Simulation summary

At the PBE0-D3(BJ)//ωB97X-D3(BJ) level, gaseous SiF2(NEtMe) (name: (ethylmethylamido)difluorosilicon) (remark: not checked against measurements) shows an ionization energy without geometry relaxation of 8.13 eV, an adiabatic ionization energy of 7.11 eV, a VEA of 0.78 eV, an EA_adiab of 1.65 eV and a vertical detachment energy of the anion of 2.53 eV. At the r²SCAN+rVV10 on rescaled rev-vdW-DF2 geometries level, a single Ru-for-Ir substitution 3.5 Å under the terminating Si plane of IrSi(011) (axis convention b < a < c) (remark: the same calculation in rev-vdW-DF2 missed its lab check on pure metals) shows a formation energy of substitutional Ru on the Ir site (referenced to the elemental solids) of 0.38 eV. At the PBEsol ΔSCF on r²SCAN+rVV10 geometries level, a C atom (in C5H13OSi; bonded to 3 H and C; one of 2 alike) of the adsorbed product of the step O-SiMe2(NMe2)* + iPrOH → O-SiMe2(OiPr)* + HNMe2 (earlier: SiMe2(NMe2)2 binds at O-H and loses NMe2 as HNMe2) on α-cristobalite SiO2 (101) with silanol number αOH = 4.9 nm⁻² (single silanols) (θ = 0.61 nm⁻²) (remark: its lab check passed, but had no case like this; the product may have lower forms) shows a C 1s BE (vs. E_vac of the adsorbate-free surface, one-point calibration to experiment) of 290.49 eV. According to ωB97M-V//PBE0-D3(BJ), the gas-phase reaction Si(NEtMe)4 + H2O → Si(NEtMe)3(OH) + HNEtMe (remark: not checked against measurements) has a ΔH_298K for the reaction of -36.6 kJ mol⁻¹, a ΔG_rxn at 298 K and 1 bar of -53 kJ mol⁻¹, a ΔG_rxn at 500 K and 1 bar of -65 kJ mol⁻¹ and a ΔG_rxn at 700 K and 1 bar of -76 kJ mol⁻¹. At the hybrid DFT (HSE06) level, Mn on Si's site in zinc-blende SiGe (F-43m) (an ordered alloy, in its lowest form at each charge) (remark: not checked against measurements) shows a (−1/−2) CTL above the VBM of 0.68 eV, a pressure dependence of the (-1/-2) level above EV, d(ET − EV)/dP of 9 meV/GPa and a shift per unit pressure of the (-1/-2) trap depth measured from the conduction band edge, EC − ET of -26 meV/GPa. According to r²SCAN+rVV10//rev-vdW-DF2, the reaction WCl3* → WCl2* + Cl* on W(110) (remark: this method puts whole depositions too far uphill) has an energy of reaction with all species adsorbed separately of -1.00 eV. At the RPBE on r²SCAN geometries level, W_i in amorphous Ti38B25N37 (relaxed from the largest voids, site-averaged) (remark: not checked against measurements; a learned potential made the glass; the glass settled further at some sites) shows a heat of solution relative to bulk W of 0.94 eV. According to DFT (r2SCAN), polar orthorhombic (Pca21) HfO2 with Al on 6.25% of the cation sites and compensating vacancies on 1.56% of the O sites, with the dopants filling adjacent cation planes in turn, normal to the polar phase's b axis (stress-free, Hf30Al2O63 cell, uniform polarization reversal through the tetragonal structure) (remark: the same calculation in r2SCAN+rVV10 missed its lab check; real films switch at far lower fields) has an intrinsic coercive field from the maximum slope of the switching path, forward of 11.3 MV/cm and an intrinsic switching field from the maximum slope of the energy path, backward of 5.9 MV/cm.